First-principles data

## NbTa₄C₅ in C2/m, #12
r2SCAN results
cell volume per atom: 11 Å^3/atom

## NiCoFe in I4mm, #107, (100) facet, t_film = 6.1 Å
PBEsol results
work function φ: 4.5 eV

## ZnSiN₂ in R3m, #160, (112̄0) facet, t_film = 9.2 Å
PBE results
ionization potential (IP): 5.4 eV

## KAlTe2 in I4/mcm, Si substituting for Al, under -2% of biaxial strain in the (001) plane, 1 in 8
PBE+D3 results
remark: doubtful: it includes the strain energy of another functional's geometry
substitution energy: 2.0 eV

## BiIn₂ in P6₃/mmc, #194, (112̄0) facet, t_film = 11.0 Å
LDA results
remark: doubtful
DOS within ~0.2 eV of EF: 0.495 states/eV per atom

## GaScN₂ in Pmn2₁, #31
PBEsol results
isotropic shear modulus μ (Hill approximation): 57.01 GPa
modulus of elasticity (Hill average): 152.6 GPa

## rock-salt ScSe in Fm3̄m, #225, (001) facet, t_film = 10.8 Å
PBEsol results
DOS within ~0.2 eV of EF: 0.640 states/eV per atom

## TiHfSi₂ in Pmc2₁, #26, (010) facet, t_film = 10.2 Å
vdW-DF-cx results
remark: doubtful: it includes the strain energy of another functional's geometry
specific surface energy: 2.8 J m-2

## wolframite-type WMgO₄, (001) facet, t_film = 9.9 Å
r2SCAN results
conduction band minimum below the vacuum level: 3.9 eV

## PtSn₃Se₈ in C2/m, #12
LAK results
calculated band-gap energy: 0.7 eV

## Sn in P6₃/mmc, #194
PBE+D3(BJ) results
remark: doubtful
DOS within ~0.2 eV of EF: 0.047 states/eV per atom

## HfC in I4/mmm, #139, (001) biaxial strain, ε∥ = +1%
PBE results
DOS within ~0.4 eV of EF: 0.132 states/eV per atom